When an anatase TiO₂ supercell of 8 formula units with 2 Ga and 2 Sb substituting for Ti (lowest-energy config. found, stress σ = 0, s.g. P2) is calculated with r2SCAN+rVV10 (remark: not checked against measurements), the largest displacement of O from its ideal site is 0.05 Å. When an isolated neutral Ni–Tc atom pair (lowest state found, impact parameter b = 0, vs. Ecm) is calculated with scalar-relativistic LDA (remark: not checked against measurements), the distance of closest approach (at 1 eV) is 1.580 Å, the distance of closest approach (at 3 eV) is 1.525 Å, the distance of closest approach (at 10 eV) is 1.400 Å, the distance of closest approach (at 30 eV) is 1.229 Å, the distance of closest approach (at 100 eV) is 1.010 Å and the distance of closest approach (at 300 eV) is 0.803 Å. When the reaction CH3C(CH3)OH* → CH3C(CH2)OH* + H* on Ni(111) is calculated with optB88-vdW//rev-vdW-DF2 (remark: the same calculation in rev-vdW-DF2 missed its lab check), the activation barrier from the adsorbed reactant is 0.68 eV. We ran r2SCAN+rVV10 on a top Hf atom (originally bonded to 6 F) carrying 4 Br (the surface has 4 F fewer) on (100)-oriented HfF₄ surface (simulation cell with a 1.52 nm² cross-section parallel to the surface) (remark: a state may be metastable) and found that its Bader charge of the Hf atom is 2.43 e, its total Bader charge of the ligands is -2.21 e, its outward displacement of the Hf atom is 1.47 Å, its length of the Hf atom's shortest bond to the surface is 2.12 Å and its number of the Hf atom's remaining bonds to the surface is 2. We ran HISS + transition-state theory with a kT/h prefactor on regular network O atom close to the interface of amorphous Al₂O₃ on amorphous In₃GaZn₂O₈ (3.2 Å into the amorphous Al2O3 from interface 1, total charge +1, reaction: O-H → H on another O, sought towards the channel's middle) (remark: one path at one site in one model; an end point may not be fully relaxed; not checked against measurements) and found that its log10 of the zero-point-corrected forward rate per second (at 125 °C) is 8.3 and its log10 of the zero-point-corrected forward rate per second (at 400 °C) is 10.4. When Al(CH₃)₂Cl adsorbed on the CO-precovered (8.5 nm⁻²), Al/Ni-terminated NiAl(110) surface (0.94 nm² of surface per periodic cell) is calculated with rev-vdW-DF2, the shortest bond from adsorbate Cl to surface Al is 2.42 Å, the Al-C bond length within the adsorbate is 1.95 Å and the Al-Cl bond length within the adsorbate is 2.35 Å. We ran TASK on MgAg2Cd (Fm-3m) (remark: not checked against measurements) and found that its product ρλ of resistivity and mean free path (constant mean free path) is 9.50 ×10⁻¹⁶ Ω m². When H trapped at a vacancy in W (Im-3m) (H next to 5 W, including the vacancy's formation, H taken from H2 gas) is calculated with r2SCAN+rVV10 on rescaled r2SCAN geometries (remark: not checked against measurements), the solution energy (without zero-point energy) is 3.31 eV. When Si2H6 adsorbed on bare Pt(111) (coverage 0.94 per nm², reacted: split into 2 × SiH (on Pt) and 4 × H (on Pt), 4 Si-H and 1 Si-Si bonds opened) is calculated with vdW-DF2, the shortest bond from adsorbate Si to surface Pt is 2.31 Å. When Ca-substituted polar orthorhombic HfO₂ with Ca on 3.12% of cation sites and 1.56% of the O sites vacant to compensate it ((111)-oriented film, ε = -1% (biaxial), one Hf₃₁CaO₆₃ special quasirandom structure, monodomain, x1 along the long cell axis, x3 along P referenced to fluorite) is calculated with PBEsol (remark: not checked against measurements), the elastic constant C11 is 399 GPa, the elastic constant C22 is 389 GPa, the elastic constant C33 is 383 GPa, the elastic constant C23 is 133 GPa, the elastic constant C13 is 129 GPa and the elastic constant C12 is 162 GPa. We ran r2SCAN+rVV10 on the polar Pca2₁ phase of Hf₀.₅Zr₀.₅O₂ with 6.25 cat.% Ce (uniform cation-plane-crossing switching path through Pbcm (oxygen crosses), (111) film, ε_biax = 0%, one quasirandom Hf₁₅Zr₁₅Ce₂O₆₄ cell) and found that its volume per cation site (at the transition state) is 33.41 Å³ and its theoretical band gap (at the transition state) is 2.39 eV. When P at the coincidence interface of Ir(111) with N-terminated TiN(111) (one solute atom per 1.02 nm², matched at 16:13 surface cells, rotated by 13.9°, TiN strained by 0.8% and 0.8%) is calculated with r2SCAN (remark: not checked against measurements; an idealized interface, with no sites tried inside the TiN), the segregation energy from a substitutional site in bulk Ir (negative if bound) (most stable site) is -2.63 eV. When ZrF₂(NH₂)(g) dissociating to ZrF₂(g) and NH₂(g) is calculated with ωB97M-V//ωB97X-D3(BJ) (remark: not checked against measurements; a ground state's spin is unsure), the bond dissociation energy at 0 K is 4.62 eV. We ran ωB97M-V//ωB97X-D3(BJ) on the gas-phase dissociation WCp(NO)⁺ → W(NO)⁺ + Cp (remark: not checked against measurements; spin-contaminated; a ground state's spin is unsure) and found that its dissociation energy at 0 K is 5.69 eV. When an O atom (in C8H10O2Ru; bonded to C, and to Ru of the surface; one of 2 alike) of the adsorbed product of the step Ru(dmbd)(CO)3 → Ru(dmbd)(CO)2* + CO* (dmbd = 2,3-dimethylbutadiene) on bare Ru(0001) (coverage 0.99 per nm²) is calculated with PBEsol ΔSCF on r2SCAN+rVV10 geometries (remark: its lab check passed, but had no case like this; the product may have lower forms), the core-level O 1s binding energy (from the Fermi level, calibrated to one measured line) is 530.85 eV. When a C atom (bonded to H and 2 C, and to Ni of the surface) of intact adsorbed hexafluoroacetylacetone (enol) on clean NiSi(010) slab (Miller indices referred to the Pnma cell with b shortest) (adsorbate coverage of 0.89 per nm²) is calculated with r2SCAN ΔSCF on r2SCAN+rVV10 geometries (remark: its lab check passed, but had no case like this; the thin slab distorts; the surface is metastable, as it has a lower form), the core-level C 1s binding energy (from the Fermi level, calibrated to one measured line) is 284.68 eV. When the aqueous oxidation of the Si-H bond of Si(OSiH3)(SiH3)2-H (a cluster model of silicon's native oxide) by peracetic acid (3 extra explicit H2O, [etchant] = 1 M, multistep oxidation pathway) is calculated with ωB97M-V/SMD//B3LYP-D4 (remark: this method missed its lab check), the Gibbs energy barrier at 25 °C (largest rise from the reactants or any minimum reached first) is 106.0 kJ/mol, the log10 of the Eyring rate per bond in s⁻¹ (25 °C, 1 mol/L of etchant) is -5.8 and the log10 of the second-order Eyring rate constant per bond in L mol⁻¹ s⁻¹ (25 °C, dilute limit) is -5.8. When gaseous MoCl4(OiPr) (name: tetrachloro(isopropoxo)molybdenum) is calculated with ωB97X-D3(BJ), the highest Hirshfeld spin population on one Cl atom is 0.07 and the Hirshfeld spin population on the isopropoxo ligand is -0.02. When an O atom (bonded to 1 In, 1 Ga and 1 Zn; 2.83 Å from the defect) at interstitial H (charge +1; as a hydroxyl; nearest metals Ga at 2.4 Å, In at 2.6 Å, In at 2.7 Å, In at 2.8 Å and In at 3.1 Å) in amorphous In-Ga-Zn-O (In:Ga:Zn = 2:1:3) is calculated with HSE06 on r2SCAN geometries (remark: such values missed their lab check; a learned potential made the glass), the quadrupole coupling C_Q of ¹⁷O is 3.16 MHz. We ran r2SCAN-D4//ωB97X-D3(BJ) on gaseous AsCl2Br (name: bromodichloroarsine) (remark: this method's mean absolute error is over its lab check's limit) and found that its vertical ionization energy is 10.25 eV. When the initial uptake of tetrakis(dimethylamido)hafnium with no inhibitor on bare W(110) versus amorphous Si2N2O with 1.7 NH2, 3.4 OH and 3.4 NH per nm² (P_prec = 10 Pa) is calculated with transition-state theory on rev-vdW-DF2//r2SCAN+rVV10 (no better than guessing on published processes) (remark: this method missed its lab check on sticking probabilities; first steps on ideal surfaces, not a film's selectivity; one patch of a glass that a learned potential made; the slab has a lower form; this approach missed its lab check on selectivity; uptake on W(110) may be too high), the log10 of the uptake rate on W(110) over that on Si2N2O (150 °C) is 2.5, the log10 of the uptake rate on W(110) over that on Si2N2O (250 °C) is 4.5 and the log10 of the uptake rate on W(110) over that on Si2N2O (350 °C) is 5.9. We ran r2SCAN-D4//ωB97X-D3(BJ) on the electron-induced dipolar dissociation of gaseous GeH₃Cl into H⁻ and GeH₂Cl⁺ (remark: not checked against measurements) and found that its thermochemical threshold energy at 0 K is 10.81 eV. When a surface Mo atom (bonded to H and 10 Mo, and to C and Al of the adsorbate; 0.2 Å above the adsorbate-free surface's top heavy atom) beside intact adsorbed AlMe2(OiPr) on bare Mo(110) surface (adsorbate coverage of 0.89 per nm²) is calculated with PBEsol ΔSCF on r2SCAN+rVV10 geometries (remark: its lab check passed, but had no case like this; at best metastable, as a reacted form is lower), the core-level Mo 3d5/2 binding energy (from the Fermi level, calibrated to one measured line) is 227.90 eV and the core-level Mo 3d5/2 binding-energy shift (relative to the substrate's own line) is 0.00 eV. When hydrolytic cleavage of the Si–O bond in a Si(OH)₃-OGe(OH)₃ cluster representing the oxide of SiGe in water (microsolvated by 3 additional waters, in pure water, associative channel) is calculated with LC-ωPBE-D3(BJ)/SMD//B3LYP-D4 (remark: this method missed its lab check; in ωB97M-V/SMD it lies below a neighboring minimum, so is no barrier from that side), the Gibbs energy of the first transition state relative to the separated reactants (Si-O forms, 25 °C) is 53.4 kJ/mol, the Gibbs energy of the third transition state relative to the separated reactants (H transfer, 25 °C) is 65.0 kJ/mol and the Gibbs energy of the fourth transition state relative to the separated reactants (Si-O breaks, 25 °C) is 65.4 kJ/mol.